Calculated properties

| crystal | space group | functional | result |
|---|---|---|---|
| ordered Sn0.5Ge0.5Se2 | P-42c, #112 | r²SCAN | elastic modulus C33 35.96 GPa; elastic modulus C44 20.59 GPa; ν_VRH 0.302; aggregate compressional wave velocity V_P 2.817 km/s; shear sound speed (polycrystalline) 1.500 km/s; Debye temperature (elastic) 161.5 K |
| Ti2VC3 | P-3m1, #164 | GGA-PBEsol | elastic modulus C33 545.4 GPa; elastic modulus C44 222.2 GPa; Drude ħω_p (rms average over x, y and z) 4.117 eV; intraband plasma energy for polarisation parallel to the basal plane 4.025 eV; Drude plasma energy ħω_p along the c axis 4.295 eV; product of resistivity and electron mean free path, averaged over directions 12.67 10⁻¹⁶ Ω m² |
| YScZn6 | P4/mmm, #123 | HSE | elastic modulus C33 110.0 GPa; elastic modulus C44 50.67 GPa; ν_VRH 0.269; aggregate compressional wave velocity V_P 4.530 km/s; shear sound speed (polycrystalline) 2.546 km/s; Debye temperature (elastic) 326.5 K |
| Mg3Pt2Au | P4/mmm, #123 | GGA-PBEsol | elastic modulus C33 141.8 GPa; elastic modulus C44 77.07 GPa; ν_VRH 0.308; aggregate compressional wave velocity V_P 4.056 km/s; shear sound speed (polycrystalline) 2.137 km/s; Debye temperature (elastic) 282.5 K |
| GeGaSbSe | P3m1 | BEEF-vdW | elastic modulus C33 9.43 GPa; elastic modulus C44 4.97 GPa; ν_VRH 0.202 |
| Ca2Pd3As | R-3m, #166 | GGA-PBEsol | elastic modulus C33 165.7 GPa; elastic modulus C44 24.12 GPa; ν_VRH 0.332; aggregate compressional wave velocity V_P 4.568 km/s; shear sound speed (polycrystalline) 2.289 km/s; Debye temperature (elastic) 290.1 K |
| HfPdSi | P-6m2 | GGA-PBEsol | elastic modulus C33 210.7 GPa; elastic modulus C44 89.36 GPa; Γ-point frequency of the computational cell's topmost phonon branch 355.4 1/cm; Drude ħω_p (rms average over x, y and z) 4.649 eV; intraband plasma energy for polarisation parallel to the basal plane 3.799 eV; Drude plasma energy ħω_p along the c axis 5.997 eV |
| LaScP | I4/mmm, #139 | GGA-PBEsol | elastic modulus C33 123.2 GPa; elastic modulus C44 23.23 GPa; ν_VRH 0.321; aggregate compressional wave velocity V_P 4.679 km/s; shear sound speed (polycrystalline) 2.401 km/s; Debye temperature (elastic) 283.2 K |
| BiAuTe2 | R-3m, #166 | GGA-PBEsol | elastic modulus C33 113.0 GPa; elastic modulus C44 2.42 GPa; ν_VRH 0.427 |
| Ti2Mo2Ru | I4/mmm, #139 | GGA-PBEsol | elastic modulus C33 397.9 GPa; elastic modulus C44 91.23 GPa; Drude ħω_p (rms average over x, y and z) 5.447 eV; intraband plasma energy for polarisation parallel to the basal plane 6.163 eV; product of resistivity and electron mean free path, averaged over directions 10.60 10⁻¹⁶ Ω m²; bulk resistivity × MFP, basal plane 8.258 10⁻¹⁶ Ω m² |
| In4PN2Sb | P-4m2, #115 | GGA-PBEsol | elastic modulus C33 96.12 GPa; elastic modulus C44 19.26 GPa; ν_VRH 0.410; estimated Vickers hardness (empirical correlation) 2.275 GPa; aggregate compressional wave velocity V_P 4.019 km/s; shear sound speed (polycrystalline) 1.572 km/s |
| Ta2MoN3 | P-62c, #190 | HSE | elastic modulus C33 641.5 GPa; elastic modulus C44 174.4 GPa; ν_VRH 0.296; aggregate compressional wave velocity V_P 6.549 km/s; shear sound speed (polycrystalline) 3.526 km/s; Debye temperature (elastic) 525.8 K |
| Li2CdPbO4 | I-42m, #121 | GGA-PBEsol | elastic modulus C33 43.28 GPa; elastic modulus C44 29.91 GPa; ν_VRH 0.338; aggregate compressional wave velocity V_P 3.662 km/s; shear sound speed (polycrystalline) 1.811 km/s; Debye temperature (elastic) 259.9 K |
| LuAgO | P4/nmm, #129 | HSE | elastic modulus C33 113.3 GPa; elastic modulus C44 12.30 GPa; ν_VRH 0.328; aggregate compressional wave velocity V_P 3.491 km/s; shear sound speed (polycrystalline) 1.765 km/s; Debye temperature (elastic) 225.5 K |
| Ca2YZn3 | P4/mmm | GGA-PBEsol | elastic modulus C33 67.00 GPa; elastic modulus C44 37.56 GPa; Drude ħω_p (rms average over x, y and z) 4.478 eV; intraband plasma energy for polarisation parallel to the basal plane 4.663 eV; product of resistivity and electron mean free path, averaged over directions 12.80 10⁻¹⁶ Ω m²; bulk resistivity × MFP, basal plane 11.96 10⁻¹⁶ Ω m² |
| NbCoSi | P4/nmm, #129 | GGA-PBEsol | elastic modulus C33 428.6 GPa; elastic modulus C44 112.9 GPa; Drude ħω_p (rms average over x, y and z) 2.726 eV; intraband plasma energy for polarisation parallel to the basal plane 2.866 eV; Drude plasma energy ħω_p along the c axis 2.421 eV; product of resistivity and electron mean free path, averaged over directions 21.62 10⁻¹⁶ Ω m² |